Simulation summary

1. ScZrP2 (R-3m), neutral point defect N_i, 52-atom cell: r2SCAN density of states within about 0.4 eV of the Fermi level 0.316 states/eV per atom
2. Ca4RhPd3 (P4/mmm), neutral point defect V_Rh, 32-atom cell: r2SCAN density of states within about 0.4 eV of the Fermi level 0.360 states/eV per atom
3. SrCaAg (100) (I4mm), 5.7 Å film: LDA work function 2.2 eV
4. NbV2 (P63/mmc): HSE06 elastic constant C33 310.1 GPa, elastic constant C44 17.25 GPa, Poisson's ratio (Hill average) 0.411
5. Mg2ScTi3S8 (R-3m), neutral Ti vacancy, 28-atom cell, from the pure elements: r2SCAN formation energy 3.6 eV
6. SrLa2InN (P4/mmm), neutral point defect La_Sr, 30-atom cell: r2SCAN mean outward shift of the defect site's first shell of neighbours -0.120 Å, largest shift of a host atom 0.120 Å
7. Pb4SnS5 (C2/m), (100) surface, 12.0 Å film: HSE06 electron affinity 3.5 eV
8. Ca2Ag4ZnGa3 (P-4m2), neutral Ca vacancy, 30-atom cell, from the pure elements: HSE06 (remark: doubtful: it includes the strain energy of another functional's geometry) formation energy 2.9 eV
9. Nb, point defect Sb_Nb, 1 in 54: optB88-vdW (remark: doubtful: it includes the strain energy of another functional's geometry) substitution energy -0.6 eV
10. CaCuIn2 (Cmcm), point defect Zr_Ca, 1 in 8: AM05 (remark: doubtful: it includes the strain energy of another functional's geometry) substitution energy 1.0 eV
11. CsRbAuP (Ama2), (110) surface, 12.2 Å film: r2SCAN work function 1.9 eV
12. Bi6Te3S5 (Cm): r²SCAN+D3(BJ) density of states within about 0.4 eV of the Fermi level 0.241 states/eV per atom